{"compound": "In7P4Sb3", "space_group": "R3m", "method": "DFT-PBEsol", "formation energy per atom [eV atom⁻¹]": -0.09}
{"compound": "argyrodite Li6PO5Cl", "method": "DFT (r2SCAN)", "formation energy per atom [eV atom⁻¹]": -2.42}
{"compound": "HInSe2", "space_group": "R3m", "method": "MACE-MPA-0 (machine-learned potential)", "formation energy per atom [eV atom⁻¹]": -0.30}
{"compound": "RhPt4Al5", "space_group": "P4/m", "method": "DFT-PBEsol", "formation energy per atom [eV atom⁻¹]": -0.96}
{"compound": "AgSb3", "space_group": "P4/mmm", "method": "PBEsol+D3(BJ)", "remark": "doubtful: it includes the strain energy of another functional's geometry", "formation energy per atom [eV atom⁻¹]": 0.17}
{"compound": "Cu2ZnSiS3Te", "space_group": "Cm", "method": "DFT (r2SCAN)", "formation energy per atom [eV atom⁻¹]": -0.54}
{"compound": "CdSn2As2", "space_group": "R-3m", "method": "BEEF-vdW", "formation energy per atom [eV atom⁻¹]": -0.05}
{"compound": "SrSnF6", "space_group": "P312", "method": "r2SCAN+D3(BJ)-ATM", "formation energy per atom [eV atom⁻¹]": -3.33}
{"compound": "Fr2BaPbF6", "space_group": "R3", "method": "rev-vdW-DF2", "remark": "doubtful: it includes the strain energy of another functional's geometry", "formation energy per atom [eV atom⁻¹]": -3.03}
{"compound": "Ta2WMoP4", "space_group": "P-6m2", "method": "hybrid DFT (HSE06)", "remark": "doubtful: it includes the strain energy of another functional's geometry", "formation energy per atom [eV atom⁻¹]": -0.81}
{"compound": "In5GaAs6", "space_group": "P3m1", "method": "DFT (r2SCAN)", "formation energy per atom [eV atom⁻¹]": -0.37}
{"compound": "A15 Ti3Hg", "space_group": "Pm-3n", "method": "DFT-PBEsol", "formation energy per atom [eV atom⁻¹]": -0.21}
{"compound": "Pb3SrO4", "space_group": "Pm-3m", "method": "DFT (r2SCAN)", "formation energy per atom [eV atom⁻¹]": -1.53}
{"compound": "Cr2Ta2C3", "space_group": "C2/m", "method": "r2SCAN-L", "remark": "doubtful: it includes the strain energy of another functional's geometry", "formation energy per atom [eV atom⁻¹]": -0.42}
{"compound": "Na4H2O2BrCl", "space_group": "Pm", "method": "SevenNet-0 (machine-learned potential)", "formation energy per atom [eV atom⁻¹]": -1.53}
{"compound": "BaLaNi2P2", "space_group": "P-3m1", "method": "hybrid DFT (HSE06)", "formation energy per atom [eV atom⁻¹]": -1.08}